Relaxed structures from a DFT study of B on Mg's site next to a vacancy of O in MgO (Fm-3m)

They can include metastable forms, forms that only their symmetry keeps from distorting, and reference structures, such as a clean host or a free molecule. Many lattices were held, and may come from another functional. Learned potentials proposed many of the starting structures, and made any amorphous part.

A supercell with the defect (1 B, 79 Mg and 79 O atoms, net moment 1 μB), relaxed in HSE06:
159
Lattice="4.2038 8.4076 -8.4076 8.4076 8.4076 4.2038 8.4076 -8.4076 4.2038" pbc="T T T"
Mg 4.101 6.312 -6.303
O 6.286 6.31 -6.323
Mg 6.304 8.399 -6.305
Mg 8.414 10.509 -6.29
O 8.439 2.069 -4.211
Mg 10.512 2.161 -4.212
O 2.104 4.189 -4.171
Mg 4.189 4.213 -4.206
O 6.306 4.2 -4.209
Mg 8.398 4.206 -4.21
O 10.504 4.209 -4.203
Mg 12.617 4.211 -4.2
O 4.217 6.306 -4.177
Mg 6.291 6.303 -4.213
O 8.398 6.301 -4.206
Mg 10.505 6.306 -4.203
O 12.606 6.302 -4.2
O 6.292 8.401 -4.209
Mg 8.396 8.402 -4.206
O 10.504 8.388 -4.201
Mg 12.614 8.402 -4.201
O 8.381 10.477 -4.206
Mg 10.494 10.452 -4.192
O 10.489 12.41 -4.203
Mg 12.51 12.606 -4.209
Mg 10.494 12.68 -2.17
Mg 10.508 -0.09 -2.083
O 8.426 -0.005 -2.124
O 12.6 -0.013 -2.132
O 2.114 2.109 -2.093
Mg 4.214 2.112 -2.1
O 6.316 2.109 -2.097
Mg 8.415 2.081 -2.11
O 10.51 2.059 -2.141
Mg 12.605 2.091 -2.101
O 14.708 2.098 -2.11
O 4.219 4.211 -2.082
Mg 6.309 4.2 -2.104
O 8.407 4.198 -2.102
Mg 10.504 4.2 -2.099
O 12.597 4.193 -2.106
Mg 14.714 4.204 -2.085
O 6.313 6.305 -2.102
Mg 8.409 6.305 -2.111
O 10.501 6.3 -2.099
Mg 12.607 6.304 -2.105
O 14.689 6.306 -2.114
O 8.403 8.4 -2.1
Mg 10.51 8.407 -2.098
O 12.607 8.405 -2.103
Mg 14.699 8.41 -2.1
Mg 8.417 10.523 -2.117
O 10.508 10.486 -2.084
Mg 12.593 10.517 -2.109
O 14.707 10.519 -2.103
Mg 16.8 10.515 -2.101
O 12.597 12.641 -2.129
Mg 14.69 12.626 -2.117
O 16.81 12.611 -2.102
Mg 16.788 6.315 -2.023
B 19.34 6.741 -0.432
Mg 6.316 6.314 -0.053
O 18.989 8.169 -0.12
Mg 6.318 -2.103 -0.009
O 8.386 -2.102 0.035
Mg 0.077 0.034 -0.024
O 2.127 0.013 -0.007
Mg 4.224 0.011 0
O 6.313 0.001 -0.007
Mg 8.412 -0.016 0.002
O 10.51 0.015 0.031
Mg 12.604 -0.009 0.009
Mg 2.125 2.118 0.005
O 4.217 2.114 0.007
Mg 6.314 2.104 0.011
O 8.411 2.102 -0.001
Mg 10.505 2.087 0.001
O 12.601 2.09 -0.005
Mg 14.716 2.105 -0.002
Mg 4.221 4.215 0.027
O 6.318 4.243 0.046
Mg 8.403 4.198 0.009
O 10.5 4.196 -0.002
Mg 12.605 4.191 0.001
O 14.688 4.184 -0.004
Mg 16.868 4.256 0.006
O 8.396 6.312 0.014
Mg 10.523 6.305 -0.01
O 12.601 6.302 -0.004
Mg 14.673 6.294 0.009
O 16.654 6.307 -0.001
Mg 16.785 8.332 -0.009
Mg 8.425 8.429 -0.018
O 10.516 8.406 -0.002
Mg 12.611 8.419 -0.005
O 14.69 8.426 -0.003
Mg 10.513 10.529 -0.013
O 12.613 10.523 -0.002
Mg 14.71 10.508 -0.004
Mg 10.496 -2.115 0.06
Mg 16.868 6.299 2.048
Mg 6.306 -4.191 2.093
O 8.407 -4.205 2.114
Mg 10.519 -4.206 2.113
Mg 4.207 -2.102 2.104
O 6.298 -2.105 2.108
Mg 8.401 -2.103 2.112
O 10.519 -2.104 2.134
Mg 12.617 -2.102 2.11
O 4.201 -0.008 2.098
Mg 6.308 -0.009 2.097
O 8.409 -0.006 2.11
Mg 10.508 0.004 2.115
O 12.615 -0.002 2.116
Mg 14.714 0.009 2.091
O 6.31 2.074 2.086
Mg 8.403 2.089 2.111
O 10.506 2.108 2.109
Mg 12.609 2.102 2.102
O 14.708 2.099 2.103
O 8.399 4.231 2.115
Mg 10.507 4.199 2.112
O 12.605 4.2 2.104
Mg 14.721 4.212 2.09
O 16.81 4.205 2.101
Mg 8.484 6.329 2.072
O 10.532 6.312 2.092
Mg 12.624 6.306 2.099
O 14.695 6.307 2.115
O 8.431 8.448 2.065
Mg 10.533 8.428 2.087
O 12.617 8.417 2.101
Mg 14.719 8.399 2.098
Mg 6.307 4.184 2.193
O 18.896 6.306 2.305
O 6.379 6.428 2.344
O 8.393 -6.317 4.197
O 10.516 -4.203 4.216
Mg 10.514 -2.103 4.22
O 12.652 -2.095 4.249
O 10.515 -0.003 4.21
Mg 12.602 0.001 4.209
O 14.718 -0.006 4.202
O 8.42 2.079 4.204
Mg 10.496 2.109 4.208
O 12.612 2.103 4.209
Mg 14.717 2.124 4.182
O 16.81 2.112 4.198
O 10.492 4.222 4.2
Mg 12.616 4.201 4.202
O 14.711 4.201 4.205
Mg 16.828 4.218 4.194
Mg 10.579 6.31 4.201
O 12.621 6.306 4.206
Mg 14.717 0.083 6.226
O 12.63 -4.183 6.315
O 12.619 0.006 6.306
O 14.715 2.109 6.314
Mg 16.834 2.123 6.289
